Relaxed structures from a DFT study of Al(CH3)3 adsorbed on Al/Sc-terminated Al3Sc(111) precovered with 8.6 CH3 per nm²

They can include metastable forms and reference structures, such as a clean host or a free molecule. Learned potentials proposed many of the starting structures, and made any amorphous part.

A slab (Al49C13H39Sc16), relaxed in rev-vdW-DF2 with the first 32 atoms held:
117
Lattice="11.5808 0 0 -5.7904 10.0292 0 0 0 27.5" pbc="T T F"
Sc 0 0 6
Al 2.895 0 6
Sc 5.79 0 6
Al 8.686 0 6
Al -1.448 2.507 6
Al 1.448 2.507 6
Al 4.343 2.507 6
Al 7.238 2.507 6
Sc -2.895 5.015 6
Al 0 5.015 6
Sc 2.895 5.015 6
Al 5.79 5.015 6
Al -4.343 7.522 6
Al -1.448 7.522 6
Al 1.448 7.522 6
Al 4.343 7.522 6
Al 1.448 0.836 8.364
Al 4.343 0.836 8.364
Al 7.238 0.836 8.364
Al 10.133 0.836 8.364
Sc 0 3.343 8.364
Al 2.895 3.343 8.364
Sc 5.79 3.343 8.364
Al 8.686 3.343 8.364
Al -1.448 5.85 8.364
Al 1.448 5.85 8.364
Al 4.343 5.85 8.364
Al 7.238 5.85 8.364
Sc -2.895 8.358 8.364
Al 0 8.358 8.364
Sc 2.895 8.358 8.364
Al 5.79 8.358 8.364
Al -1.429 4.17 10.732
Al 1.476 4.223 10.671
Al 4.361 4.171 10.731
Al 7.267 4.223 10.67
Al -2.886 6.693 10.724
Sc -0.011 6.707 10.713
Al 2.905 6.69 10.722
Sc 5.779 6.706 10.713
Al -1.44 9.251 10.741
Al 4.351 9.251 10.746
Al 0.018 1.674 10.766
Sc 2.878 1.689 10.796
Al 5.809 1.677 10.762
Sc 8.668 1.688 10.797
Al -4.373 9.195 10.774
Al 1.415 9.198 10.766
Al 0.175 4.965 12.934
Al 5.965 4.963 12.934
Al -1.555 7.447 12.993
Al 4.236 7.445 12.997
Al 1.325 2.49 13.142
Al 7.117 2.486 13.138
Al -1.489 2.633 13.076
Al 4.303 2.633 13.07
Sc -2.853 5.016 13.088
Sc 2.94 5.015 13.088
Al 1.356 7.548 13.125
Al 7.137 7.545 13.13
Al -2.801 9.991 13.081
Al 2.986 9.986 13.088
Sc 5.77 0.011 13.218
Sc 11.566 0.007 13.226
C 3.745 3.421 14.941
C 9.536 3.424 14.948
C -1.918 6.529 14.871
C 3.905 6.524 14.875
C -1.961 9.949 15.008
C 3.816 9.947 15.016
C 6.728 1.733 15.063
C 0.936 1.754 15.07
C 0.961 8.144 15.11
C 6.743 8.199 15.07
H 2.842 4.026 15.168
H 8.635 4.035 15.168
H -2.875 6.039 15.153
H 2.972 6.006 15.178
H -1.105 5.941 15.319
H 4.746 5.958 15.304
H -1.051 9.391 15.277
H 4.734 9.405 15.289
H 0.029 1.21 15.375
H 5.836 1.163 15.369
H -1.97 7.468 15.44
H 3.847 7.462 15.444
H 0.898 9.19 15.45
H -4.895 9.259 15.375
H 3.514 2.496 15.482
H 9.3 2.5 15.489
H 0.791 2.746 15.532
H 6.554 2.72 15.527
H -1.199 3.889 15.475
H 4.59 3.891 15.466
H 0.108 7.578 15.5
H 1.893 7.751 15.543
H -2.747 9.347 15.48
H 3.039 9.335 15.493
H 3.861 0.854 15.58
H 9.624 0.854 15.585
H 1.782 1.287 15.588
H 7.586 1.286 15.581
H 5.915 7.671 15.554
H -3.928 7.847 15.577
H 0.925 5.244 16.292
C 1.066 5.43 17.374
H 2.038 4.987 17.647
Al 0.965 7.363 17.802
H -1.637 7.637 17.824
H 3.521 7.939 17.836
H 0.281 4.854 17.892
H -0.849 9.23 17.947
H 2.552 9.415 18.077
C -0.776 8.174 18.254
C 2.606 8.337 18.303
H -0.912 8.161 19.35
H 2.753 8.258 19.395

A slab (Al49C13H39Sc16), relaxed in rev-vdW-DF2 with the first 32 atoms held:
117
Lattice="11.5808 0 0 -5.7904 10.0292 0 0 0 27.5" pbc="T T F"
Sc 0 0 6
Al 2.895 0 6
Sc 5.79 0 6
Al 8.686 0 6
Al -1.448 2.507 6
Al 1.448 2.507 6
Al 4.343 2.507 6
Al 7.238 2.507 6
Sc -2.895 5.015 6
Al 0 5.015 6
Sc 2.895 5.015 6
Al 5.79 5.015 6
Al -4.343 7.522 6
Al -1.448 7.522 6
Al 1.448 7.522 6
Al 4.343 7.522 6
Al 1.448 0.836 8.364
Al 4.343 0.836 8.364
Al 7.238 0.836 8.364
Al 10.133 0.836 8.364
Sc 0 3.343 8.364
Al 2.895 3.343 8.364
Sc 5.79 3.343 8.364
Al 8.686 3.343 8.364
Al -1.448 5.85 8.364
Al 1.448 5.85 8.364
Al 4.343 5.85 8.364
Al 7.238 5.85 8.364
Sc -2.895 8.358 8.364
Al 0 8.358 8.364
Sc 2.895 8.358 8.364
Al 5.79 8.358 8.364
Al 0.039 1.637 10.677
Al 5.83 1.635 10.676
Sc 2.929 1.681 10.726
Sc 8.72 1.681 10.728
Al -1.449 4.166 10.748
Al 4.344 4.165 10.747
Al -2.88 6.648 10.738
Al 2.91 6.648 10.736
Al -4.36 9.188 10.737
Al -1.474 9.209 10.742
Al 1.43 9.186 10.738
Al 4.316 9.209 10.743
Al 1.457 4.187 10.759
Al 7.246 4.186 10.762
Sc -0.002 6.696 10.774
Sc 5.788 6.698 10.769
Al 1.328 2.403 12.959
Al 7.118 2.399 12.959
Al -1.583 7.43 13.044
Al 4.212 7.428 13.039
Sc 11.527 0 13.122
Al 2.944 0.064 13.101
Al 8.734 0.059 13.099
Al -1.398 2.627 13.088
Al 4.395 2.625 13.075
Al 0.117 5.003 13.075
Al 5.906 5.009 13.069
Al -4.388 7.675 13.056
Al 1.404 7.669 13.061
Sc -0.055 10.028 13.12
Sc 2.896 4.991 13.188
Sc 8.681 4.991 13.194
C -4.873 8.521 14.948
C 3.937 0.172 14.97
C 9.72 0.165 14.969
C 9.563 3.243 14.999
C 3.795 3.254 14.983
C 6.701 5.007 15
C -1.919 6.674 14.97
C 3.869 6.664 14.963
C 0.924 8.505 14.957
C 0.898 4.984 15.051
H 4.877 0.729 15.174
H 10.665 0.705 15.184
H -4.872 9.613 15.167
H 0.905 9.6 15.163
H 1.811 4.428 15.304
H 7.622 4.482 15.285
H -2.81 6.099 15.268
H 2.967 6.103 15.257
H 2.915 2.745 15.398
H 8.662 2.753 15.395
H -2.005 4.273 15.385
H 3.793 4.287 15.36
H 0.068 4.369 15.431
H 3.172 0.786 15.467
H 8.96 0.793 15.457
H -1.162 2.775 15.514
H 4.672 2.814 15.488
H 5.936 4.374 15.475
H 6.697 5.971 15.528
H -1.066 6.228 15.488
H 4.714 6.205 15.486
H -2.109 7.629 15.478
H 3.69 7.621 15.471
H 0.084 8.059 15.507
H 5.864 8.081 15.498
H -3.962 8.195 15.471
H 1.839 8.2 15.485
H -1.792 9.274 15.549
H 0.904 5.953 15.569
H 3.972 9.267 15.552
H 0.931 1.989 16.297
C 0.935 2.201 17.384
H 3.483 4.633 17.73
H 0.058 1.683 17.807
H 1.838 1.717 17.793
Al 0.909 4.149 17.762
H -1.677 4.558 17.798
H 2.572 6.15 17.932
H -0.807 6.095 18.024
C 2.592 5.08 18.197
C -0.79 5.018 18.259
H 2.754 5.035 19.289
H -0.927 4.938 19.353

A slab (Al49C13H39Sc16), relaxed in rev-vdW-DF2 with the first 32 atoms held:
117
Lattice="11.5808 0 0 -5.7904 10.0292 0 0 0 27.5" pbc="T T F"
Sc 0 0 6
Al 2.895 0 6
Sc 5.79 0 6
Al 8.686 0 6
Al -1.448 2.507 6
Al 1.448 2.507 6
Al 4.343 2.507 6
Al 7.238 2.507 6
Sc -2.895 5.015 6
Al 0 5.015 6
Sc 2.895 5.015 6
Al 5.79 5.015 6
Al -4.343 7.522 6
Al -1.448 7.522 6
Al 1.448 7.522 6
Al 4.343 7.522 6
Al 1.448 0.836 8.364
Al 4.343 0.836 8.364
Al 7.238 0.836 8.364
Al 10.133 0.836 8.364
Sc 0 3.343 8.364
Al 2.895 3.343 8.364
Sc 5.79 3.343 8.364
Al 8.686 3.343 8.364
Al -1.448 5.85 8.364
Al 1.448 5.85 8.364
Al 4.343 5.85 8.364
Al 7.238 5.85 8.364
Sc -2.895 8.358 8.364
Al 0 8.358 8.364
Sc 2.895 8.358 8.364
Al 5.79 8.358 8.364
Al 7.257 4.202 10.638
Al 0.009 1.674 10.725
Al -1.462 4.199 10.737
Al 4.3 4.161 10.733
Al -2.881 6.698 10.711
Sc 0.056 6.692 10.694
Sc 5.815 6.691 10.743
Al -4.36 9.183 10.709
Al 1.435 9.214 10.749
Al 4.358 9.215 10.749
Sc 2.873 1.64 10.797
Al 5.799 1.673 10.781
Sc 8.681 1.697 10.794
Al 1.446 4.202 10.763
Al 2.946 6.684 10.763
Al -1.425 9.212 10.757
Al 5.845 4.882 12.843
Al -1.486 7.444 12.876
Al 1.302 2.438 13.049
Sc -0.005 0.018 13.122
Al 7.1 2.493 13.137
Al 4.25 2.609 13.086
Al -1.521 2.699 13.074
Al 0.029 5.064 13.108
Sc 8.617 5.055 13.085
Al 4.384 7.432 13.132
Al 1.466 7.651 13.055
Al 3.017 10.002 13.053
Sc 5.783 0.007 13.232
Sc 2.868 5.026 13.205
Al -2.829 9.875 13.161
Al -4.335 7.542 13.268
C 9.75 0.037 14.949
C 0.994 1.501 14.936
C 6.714 1.687 15.044
C 3.905 3.396 15.005
C 9.523 3.515 15.008
C 4.141 6.633 15.038
C 0.946 8.212 15.004
C 0.783 5.038 15.055
C 7.673 6.608 15.103
C -2.05 9.836 15.103
H 1.071 0.412 15.152
H -2.102 4.608 15.194
H 4.897 9.528 15.209
H 7.61 5.514 15.27
H 5.815 1.125 15.351
H 1.899 1.896 15.417
H 2.976 3.873 15.361
H 4.75 3.974 15.407
H 1.688 5.559 15.4
H 3.37 5.928 15.386
H 5.09 6.2 15.383
H 0.076 7.691 15.428
H 0.916 9.255 15.36
H -1.054 9.453 15.368
H 9.784 1.008 15.459
H 0.147 1.874 15.526
H 3.909 2.44 15.549
H 6.538 2.667 15.517
H 8.671 3.03 15.502
H -1.133 3.214 15.523
H 0.781 4.044 15.521
H -0.022 5.613 15.539
H 1.834 7.809 15.518
H -2.722 9.057 15.5
H 3.195 9.471 15.474
H 7.57 1.235 15.562
H -2.977 6.971 15.562
H 3.954 7.533 15.644
H 3.575 0.7 15.72
H 6.847 6.996 15.722
H 6.874 4.544 17.331
H -1.714 6.333 17.378
H 9.813 1.279 17.893
H -0.239 2.193 17.937
H 6.891 2.854 17.901
H -0.241 5.496 17.934
C 7.342 3.847 18.046
Al 9.313 3.844 17.957
C -1.329 5.574 18.079
C 10.303 2.176 18.306
H 7.036 4.194 19.05
H -1.488 5.99 19.091
H 10.366 2.021 19.398

A slab (Al49C13H39Sc16), relaxed in rev-vdW-DF2 with the first 32 atoms held:
117
Lattice="11.5808 0 0 -5.7904 10.0292 0 0 0 27.5" pbc="T T F"
Sc 0 0 6
Al 2.895 0 6
Sc 5.79 0 6
Al 8.686 0 6
Al -1.448 2.507 6
Al 1.448 2.507 6
Al 4.343 2.507 6
Al 7.238 2.507 6
Sc -2.895 5.015 6
Al 0 5.015 6
Sc 2.895 5.015 6
Al 5.79 5.015 6
Al -4.343 7.522 6
Al -1.448 7.522 6
Al 1.448 7.522 6
Al 4.343 7.522 6
Al 1.448 0.836 8.364
Al 4.343 0.836 8.364
Al 7.238 0.836 8.364
Al 10.133 0.836 8.364
Sc 0 3.343 8.364
Al 2.895 3.343 8.364
Sc 5.79 3.343 8.364
Al 8.686 3.343 8.364
Al -1.448 5.85 8.364
Al 1.448 5.85 8.364
Al 4.343 5.85 8.364
Al 7.238 5.85 8.364
Sc -2.895 8.358 8.364
Al 0 8.358 8.364
Sc 2.895 8.358 8.364
Al 5.79 8.358 8.364
Al 5.802 1.642 10.738
Al -1.428 4.17 10.745
Al 1.451 4.221 10.691
Al 4.335 4.171 10.719
Al 7.24 4.195 10.721
Al -2.877 6.653 10.656
Sc 0.011 6.708 10.666
Al 2.924 6.686 10.736
Al -1.457 9.217 10.746
Al 1.427 9.19 10.743
Al 0.021 1.665 10.765
Sc 2.879 1.696 10.791
Sc 8.682 1.673 10.782
Sc 5.807 6.692 10.787
Al -4.362 9.193 10.77
Al 4.362 9.237 10.763
Al -1.569 7.418 12.903
Al 4.315 2.643 13.049
Al 0.1 5.045 12.987
Al 5.944 4.972 13.045
Al 7.114 2.399 13.054
Al 1.305 2.521 13.129
Al -1.496 2.648 13.075
Sc -2.889 5.012 13.093
Sc 2.915 5.022 13.105
Al 4.251 7.439 13.053
Al -4.311 7.648 13.134
Al 1.369 7.556 13.091
Al -2.792 10.015 13.067
Al 2.988 9.969 13.101
Sc 0 0.024 13.246
Sc -0.032 9.99 13.185
C 3.764 3.391 14.95
C -1.888 3.616 14.932
C 6.894 5.105 14.935
C 3.724 6.587 14.928
C 6.768 1.664 14.988
C -1.928 9.88 14.979
C 9.535 0.075 15.058
C 0.954 1.819 15.077
H -1.789 4.72 15.057
H 7.875 5.578 15.149
H 2.748 6.094 15.13
C 0.738 7.988 15.055
C 6.755 8.329 15.057
H 2.834 3.942 15.203
H 0.029 7.158 15.236
H 6.727 0.597 15.266
H -1.83 8.85 15.344
H 4.699 0.444 15.381
H 0.047 1.29 15.407
H 3.603 2.424 15.447
H -0.98 3.269 15.441
H 6.216 5.796 15.449
H 0.275 8.914 15.42
H -4.843 9.386 15.373
H 4.661 9.59 15.393
H 3.002 0.261 15.524
H 9.534 1.071 15.521
H 7.694 1.971 15.49
H 5.942 2.168 15.508
H 0.832 2.829 15.502
H 4.582 3.889 15.489
H 6.874 4.163 15.499
H 4.476 6.02 15.488
H 3.616 7.547 15.456
H 5.906 7.833 15.545
H 1.796 1.385 15.626
H 8.849 3.296 15.56
H 1.661 7.85 15.635
H -3.915 7.949 15.55
H 2.945 9.537 15.564
H 0.911 4.968 16.505
H -2.124 6.585 16.651
C 1.163 5.459 17.463
H 2.26 5.54 17.517
C -1.763 7.089 17.565
Al 0.211 7.184 17.63
H -2.259 8.071 17.623
H 0.623 9.717 18.036
H 2.167 8.837 18.125
H 0.847 4.762 18.258
H -2.136 6.487 18.412
C 1.095 8.781 18.378
H 1.031 8.784 19.48

A slab (Al48C10H30Sc16), relaxed in rev-vdW-DF2 with the first 32 atoms held:
104
Lattice="11.5808 0 0 -5.7904 10.0292 0 0 0 27.5" pbc="T T F"
Sc 0 0 6
Al 2.895 0 6
Sc 5.79 0 6
Al 8.686 0 6
Al -1.448 2.507 6
Al 1.448 2.507 6
Al 4.343 2.507 6
Al 7.238 2.507 6
Sc -2.895 5.015 6
Al 0 5.015 6
Sc 2.895 5.015 6
Al 5.79 5.015 6
Al -4.343 7.522 6
Al -1.448 7.522 6
Al 1.448 7.522 6
Al 4.343 7.522 6
Al 1.448 0.836 8.364
Al 4.343 0.836 8.364
Al 7.238 0.836 8.364
Al 10.133 0.836 8.364
Sc 0 3.343 8.364
Al 2.895 3.343 8.364
Sc 5.79 3.343 8.364
Al 8.686 3.343 8.364
Al -1.448 5.85 8.364
Al 1.448 5.85 8.364
Al 4.343 5.85 8.364
Al 7.238 5.85 8.364
Sc -2.895 8.358 8.364
Al 0 8.358 8.364
Sc 2.895 8.358 8.364
Al 5.79 8.358 8.364
Al 5.802 1.639 10.739
Al -1.428 4.172 10.742
Al 1.451 4.221 10.69
Al 4.335 4.17 10.719
Al 7.239 4.196 10.72
Al -2.877 6.654 10.656
Sc 0.01 6.708 10.666
Al 2.924 6.688 10.737
Al -1.456 9.216 10.749
Al 0.022 1.666 10.762
Sc 2.88 1.695 10.793
Sc 8.682 1.675 10.779
Sc 5.806 6.693 10.787
Al -4.361 9.193 10.769
Al 1.429 9.187 10.751
Al 4.364 9.238 10.758
Al -1.567 7.418 12.908
Al 0.102 5.047 12.985
Al 5.943 4.973 13.041
Al 7.114 2.4 13.053
Al 1.305 2.522 13.125
Al 4.316 2.641 13.05
Al -1.495 2.652 13.068
Sc -2.891 5.014 13.088
Sc 2.916 5.022 13.105
Al 4.248 7.439 13.052
Al -4.311 7.649 13.129
Al 1.367 7.553 13.099
Al -2.79 10.012 13.076
Al 2.993 9.975 13.091
Sc 0 0.025 13.241
Sc -0.028 9.983 13.192
C -1.893 3.623 14.927
C 6.893 5.11 14.934
C 3.711 6.586 14.933
C 9.546 0.086 15.048
C 6.773 1.679 14.991
C 3.765 3.395 14.953
C 0.75 8.035 15.027
C -1.941 9.882 14.999
C 0.958 1.832 15.079
H -1.787 4.726 15.053
H 7.872 5.591 15.146
H 2.726 6.108 15.133
C 6.755 8.326 15.059
H 2.832 3.944 15.198
H 6.704 0.613 15.267
H 0.063 7.223 15.324
H 4.672 0.461 15.403
H 0.062 1.286 15.41
H -0.987 3.268 15.433
H 6.207 5.797 15.442
H -1.825 8.852 15.366
H 0.265 8.957 15.377
H -4.848 9.383 15.374
H 4.665 9.593 15.387
H 2.974 0.248 15.53
H 9.549 1.082 15.509
H 7.704 1.966 15.495
H 5.954 2.199 15.506
H 3.608 2.427 15.45
H 0.815 2.845 15.493
H 4.581 3.897 15.49
H 6.878 4.169 15.499
H 4.46 6.014 15.493
H 3.612 7.55 15.453
H 5.91 7.825 15.547
H -3.909 7.949 15.544
H 2.948 9.553 15.544
H 1.808 1.417 15.627
H 8.842 3.304 15.55
H 1.65 7.951 15.653
